DFT results

- tetragonal SrTiO3(001) (SrO termination), clean at the outset, carrying 7.4 adsorbed HCl per nm², reaction HCl(g) → HCl(surface, split or whole), 1.21 nm² cell: HSE06//r2SCAN+rVV10 (remark: not checked against measurements; a rebuilt layer, which a real surface needn't reach) mean reaction energy (from zero up to this coverage) -1.84 eV, mean reaction energy (from 5.0 per nm² up to this coverage) -1.40 eV
- monoclinic ZrO2 [P2_1/c, #14], (Ta_Zr + Al_Zr) complex, charge -1, spin 1/2, about C1 symmetry, nucleus: Zr with 7 O at 2.04 to 2.28 Å, 3.4 Å from the atom with the most spin: r2SCAN on HSE06 geometries (remark: hardly checked against measurements for such a metal; the isotropic part lacks core polarization; in a test radical the isotropic part was over 25% off the all-electron value) axial ⁹¹Zr hyperfine coupling b (A∥ = a + 2b) 0.56 MHz
- six-coordinated surface site of ScF3(100), reaction Sc(HCOO)2* + F* → Sc vacancy + ScF(HCOO)2(g) at a top Sc atom (originally bonded to 6 F), 1.62 nm² cell: HSE06-D3(BJ)//r2SCAN+rVV10 (remark: not checked against measurements; includes a rearrangement of the surface; the vacancy's form may be peculiar to r2SCAN+rVV10) desorption energy of the etch product 5.41 eV
- theta-Al2O3, (H_i + Ga_Al) complex, charge 0, spin 1/2, on the Al site with 4 O at a mean 1.77 Å, about C1 symmetry, nucleus: Ga with 4 O at 1.83 to 1.89 Å and 1 H at 1.97 Å, part of the defect, 1.97 Å from the atom with the most spin: DD-PBE0 on HSE06 geometries (remark: this charge is never the stable one) quadrupole coupling eQVzz/h of ⁶⁹Ga 14.8 MHz, net spin on the atom (in its Voronoi cell) 0.027 electrons